First-principles data

CCHCHCO adsorbed on the Ru (101̄1) facet
functional: rev-vdW-DF2
shortest C-Ru distance (adsorbate C, surface Ru): 2.03 Å
shortest O-Ru distance (adsorbate O, surface Ru): 2.11 Å
longest C-C bond length in the adsorbate: 1.44 Å
intra-adsorbate C–H bond length: 1.09 Å
intra-adsorbate C–O bond length: 1.35 Å

adsorbed CH₃CHCH₂ on the Ru/Si-terminated (110) surface of CsCl-type RuSi
functional: rev-vdW-DF2
shortest C-Ru distance (adsorbate C, surface Ru): 2.28 Å
maximum C–H bond distance in the adsorbate: 1.10 Å
longest C-C bond length in the adsorbate: 1.50 Å